With HSE06 on r²SCAN+rVV10 geometries, we obtain for Gd in place of Hf paired with a vacancy of O at the 180° domain wall on (010) in polar orthorhombic (Pca21) Hf0.5Zr0.5O2 (with the tetragonal pattern kept and the polar layers in register, cations ordered in planes that alternate along c, charge +1, defect at (0, 0, 0) and (0.25, -0.25, 0.25) of the non-polar parent's cell, 3-fold O site, one defect per 53 Å² of wall, wall moving with oxygen staying in its cation tetrahedron) (remark: not checked against measurements; the wall slides freely from some places; a well on the path isn't counted; uncorrected for its images' field, which can attract the wall) a highest overall energy barrier for domain-wall motion past the defect in the easier direction of 0.662 eV and an overall DW propagation barrier across the defect site (harder direction) of 0.793 eV.
With r²SCAN+rVV10, we obtain for Fe in place of Ti paired with a vacancy of O at the head-to-tail 90° domain wall on (101) in tetragonal PbTiO3 (charge +1, defect at (0.5, 0.5, 0.5) and (0.5, 0.5, 1) of the non-polar parent's cell, one defect per 89 Å² of wall) (remark: not checked against measurements; the periodic cell distorts the wall's potential step; uncorrected for its images' field, which can attract the wall; a lower bound) a highest overall energy barrier for domain-wall motion past the defect in the easier direction of 0.146 eV and an overall DW propagation barrier across the defect site (harder direction) of 0.643 eV.
Calculations on (Sr_Hf, V_O) defect pair at the 180° domain wall parallel to (100) in the polar orthorhombic Pca2₁ phase of HfO2 (with the tetragonal pattern reversed and the polar layers in register, charge 0, defect at (0, 0, 0) and (0.25, -0.25, 0.25) of the non-polar parent's cell, 3-fold O site, one defect per 51 Å² of wall, wall moving with oxygen crossing the cation plane) with r²SCAN+rVV10 (remark: not checked against measurements; the wall slides freely from some places; the top may be too high, as the path runs back on itself) yield a highest overall energy barrier for domain-wall motion past the defect in the easier direction of 1.388 eV and an overall DW propagation barrier across the defect site (harder direction) of 1.418 eV.
Calculations on silicon substituted for hafnium at the head-to-tail 90° domain wall on the (011) plane of HfO2 (space group Pca2_1) (a twin that exchanges b and c, by the operation (a,c,b), charge 0, defect at (0.5, 0.5, 0) of the non-polar parent's cell, one defect per 74 Å² of wall, wall moving with oxygen staying in its cation tetrahedron) with r²SCAN on r²SCAN+rVV10 geometries (remark: not checked against measurements; the wall slides freely from some places; only estimated from the clean wall's barrier) yield a highest overall energy barrier for domain-wall motion past the defect in the easier direction of 1.079 eV and an overall DW propagation barrier across the defect site (harder direction) of 1.085 eV.
With r²SCAN on r²SCAN+rVV10 geometries, we obtain for (La_Zr, V_O) defect pair at the 180° domain wall parallel to (100) in the polar orthorhombic Pca2₁ phase of ZrO2 (with the tetragonal pattern reversed and the polar layers in register, charge +1, defect at (0, 0, 0) and (0.25, -0.25, -0.25) of the non-polar parent's cell, 3-fold O site, one defect per 51 Å² of wall, wall moving with oxygen crossing the cation plane) (remark: not checked against measurements; the wall slides freely from some places; uncorrected for its images' field, which can attract the wall) a highest overall energy barrier for domain-wall motion past the defect in the easier direction of 0.995 eV and an overall DW propagation barrier across the defect site (harder direction) of 1.232 eV.
With PBEsol on r²SCAN+rVV10 geometries, we obtain for substitutional La_Hf defect at the (100) 180° domain wall of Pca2_1 Hf0.5Zr0.5O2 (with the tetragonal pattern reversed and the polar layers in register, cations ordered in planes that alternate along c, charge -1, defect at (0, 0, 0) of the non-polar parent's cell, one defect per 51 Å² of wall, wall moving with oxygen crossing the cation plane) (remark: not checked against measurements; the wall slides freely from some places; uncorrected for its images' field, which can attract the wall) a highest overall energy barrier for domain-wall motion past the defect in the easier direction of 0.460 eV and an overall DW propagation barrier across the defect site (harder direction) of 0.518 eV.
With r²SCAN+rVV10, we obtain for Y in place of Hf at the 180° domain wall on (110) in polar orthorhombic (Pca21) Hf0.5Zr0.5O2 (with the tetragonal pattern reversed and the polar layers in register, cations ordered in planes that alternate along c, charge -1, defect at (0, 0, 0) of the non-polar parent's cell, one defect per 74 Å² of wall, wall moving with oxygen crossing the cation plane) (remark: not checked against measurements; depends on the cell's width; uncorrected for its images' field, which can attract the wall) a highest overall energy barrier for domain-wall motion past the defect in the easier direction of 0.303 eV and an overall DW propagation barrier across the defect site (harder direction) of 0.346 eV.
Calculations on a vacancy of O at the 180° domain wall on (100) in polar orthorhombic (Pca21) ZrO2 (with the tetragonal pattern kept and the polar layers in register, charge +2, defect at (0.25, 0.75, 0.25) of the non-polar parent's cell, 3-fold O site, one defect per 51 Å² of wall, wall moving with oxygen staying in its cation tetrahedron) with LDA on r²SCAN+rVV10 geometries (remark: not checked against measurements; the defect changes its form as the wall passes; a layer can be half reversed, so the wall's places are only nominal; the wall slides freely from some places; the fixed cell favours places midway through a step; depends on the cell's width; uncorrected for its images' field, which can attract the wall) yield a highest overall energy barrier for domain-wall motion past the defect in the easier direction of 0.752 eV and an overall DW propagation barrier across the defect site (harder direction) of 0.757 eV.